According to DFT-r2SCAN, the (010) surface of Sr₂AgZn (space group Amm2) (4.5 Å slab) has a calculated band gap of 0.0 eV. At the r²SCAN+D3(BJ) level, Hf₂TiO₆ (space group P4₂/mnm) shows an energy of formation of -3.6 eV/atom.